Simulation summary

the reactant complex of the gas-phase oxidative addition RhCl(CO) + CH3CH2I → Rh(C2H5)ClI(CO), triplet | r2SCAN-D4//ωB97X-D3(BJ) (remark: not checked against measurements) | enthalpy at 298 K relative to the separated reactants -79.3 kJ/mol
the reactant complex of the gas-phase ligand exchange Al(CH3)2Cl + SiH3N(CH3)2 → Al(N(CH3)2)(CH3)Cl + SiH3CH3, singlet | PBE0-D3(BJ)//ωB97X-D3(BJ) (remark: not checked against measurements) | enthalpy at 298 K relative to the separated reactants -108.8 kJ/mol